First-principles data

(112̄0)-oriented ScCo₂ZnGe₂ surface (P3̄m1), 4.0 Å film by r2SCAN meta-GGA → mean nearest-neighbour distance 2.419 Å, film thickness measured between the outermost atomic centers 2.565 Å, minimum interatomic distance 2.327 Å
Ni₆CuAl₅ (Immm) by DFT (PBEsol) → electronic density of states near the Fermi level (within about 0.4 eV) 0.505 states/eV per atom, Voigt–Reuss–Hill shear modulus 60.71 GPa, VRH Young's modulus 163.4 GPa, νH 0.346
Sc₂Rh₄Pt₂B (I4/mmm) by r2SCAN meta-GGA → volume 14.3 Å3/atom
SnZrNb₂S₈ (P3m1), neutral Nb-site vacancy (site 1 of 2), 48-atom cell, from the pure elements by DFT-LDA (remark: doubtful: it includes the strain energy of another functional's geometry) → defect formation enthalpy ΔHf 4.80 eV
(100)-oriented BaTiNiAs₂ surface (I4̄m2), 6.0 Å film by DFT (PBEsol) → E_vac − EF 3.75 eV
(112̄0)-oriented PdSn surface (P6₃/mmc), 4.1 Å film by r2SCAN+SOC (remark: doubtful: it includes the strain energy of another functional's geometry) → surface formation energy 0.95 J/m2
CuCdAlTe₃ (Cm), Mn substituting for Cu, 1 in 6 by DD-RSH-CAM (remark: doubtful) → calculated widest band gap in the vicinity of the Fermi level 1.281 eV, total spin magnetic moment of the cell 6 μB
(010)-oriented WCrO₄ surface (Cmmm), 13.4 Å film by HSE06 hybrid DFT (remark: not the ground state; doubtful: it includes the strain energy of another functional's geometry) → surface formation energy 0.88 J/m2
Be₄SO₃ (Imma) by DFT (PBEsol) → hole effective mass (harmonic mean over directions) 0.798 mₑ, maximum zone-centre phonon frequency ω_max of the modelled cell 890.3 cm⁻¹, median energy of optical excitations 9.916 eV
(110)-oriented MgTaIr₂ surface (P4/mmm), 6.3 Å film by r2SCAN meta-GGA → electronic density of states near the Fermi level (within about 0.2 eV) 0.764 states/eV per atom
Sc8Si4CN (Cmmm) by MACE-MPA-0 (machine-learned potential) → Voigt–Reuss–Hill shear modulus 58.41 GPa, VRH Young's modulus 147.0 GPa, maximum zone-centre phonon frequency ω_max of the modelled cell 606.6 cm⁻¹, ΔH_mix relative to Sc₄Si₂N (I4/mmm) and Sc₄Si₂C (I4/mmm) -7.615 meV per atom, νH 0.259, longitudinal sound speed in the polycrystalline material 7.415 km/s
HfSn₂S₂Te₂Se₂ (Cm) by rev-vdW-DF2 → volume 27.1 Å3/atom
TiNi3 (P63/mmc) by MACE-MPA-0 (machine-learned potential) → E_form -0.45 eV/atom; vs measured: TiNi3 (hexagonal, P63/mmc): formation enthalpy -0.363 eV/atom (298 K)
Au₃Cu (Pm3̄m), Pb substituting for Au, 1 in 24 by r2SCAN meta-GGA → electronic density of states near the Fermi level (within about 0.4 eV) 0.298 states/eV per atom
Yb₅Cu₂Cd (Fmmm) by DFT (PBEsol) → lattice parameter along the a axis 10.72 Å, b 10.74 Å, c-axis lattice parameter 13.79 Å
(100)-oriented ZrNi₂Si₂ surface (I4/mmm), 7.5 Å film by vdW-DF-cx (remark: doubtful: it includes the strain energy of another functional's geometry) → surface formation energy 2.74 J/m2
CsRb₄CuSb₂ (R3̄m) by TPSS (remark: doubtful: it includes the strain energy of another functional's geometry) → E_form -0.34 eV/atom
In₂Ga₄BP₇ (Cm), neutral P-site vacancy (site 5 of 7), 28-atom cell by WC → calculated electronic gap between occupied and empty levels 0.000 eV
chalcocyanite (copper(II) sulfate), neutral Cu self-interstitial, 48-atom cell by DFT (PBEsol) (remark: not the ground state) → electronic density of states near the Fermi level (within about 0.4 eV) 0.272 states/eV per atom, spin polarization P close to the Fermi level -70.91 %, total spin magnetic moment of the cell 6.999 μB, maximum atom-resolved spin moment 0.588 μB
Ta₈V (I4/mmm), Sc substituting for Ta (14-fold site), 1 in 24 by r2SCAN+SOC → electronic density of states near the Fermi level (within about 0.4 eV) 1.367 states/eV per atom
BaAg₈Te₆ (R3̄) by MVS → electronic density of states near the Fermi level (within about 0.4 eV) 0.508 states/eV per atom
TaMoS₂Te₂ (P3m1), As substituting for S (site 2 of 4), 1 in 12 by HISS → total spin magnetic moment of the cell 5.761 μB, maximum atom-resolved spin moment 0.507 μB
CaSc₄NiO₈ (R3m), F substituting for O (next to 1 Ni and 3 Sc), 1 in 16 by PBEsol+DMFT → largest local d moment surviving at long times in the paramagnet 1.887 μB, highest instantaneous on-site magnetic moment of the d electrons 1.923 μB
(010)-oriented Rb₂AgTaS₄ surface (Fddd), 10.1 Å film by HSEsol → calculated band gap 2.62 eV